Calculations on ordered BeTe0.6Se0.4 in I-4m2, #119 with r2SCAN meta-GGA (remark: signs depend on the cell's orientation) yield an ionic Pockels coefficient r51 of -0.86 pm/V and an ionic Pockels coefficient r13 of -0.78 pm/V.
Calculations on Zn4OS3 in P-43m, #215 with r2SCAN meta-GGA (remark: signs depend on the cell's orientation) yield an ionic Pockels coefficient r41 of 0.05 pm/V.